Q: What does PET-OMat-S (machine-learned potential) give for tetragonal Ag1 Cu3 Rh2 [P4/mmm, No. 123]?
A: The formation energy per atom is 0.11 eV atom⁻¹.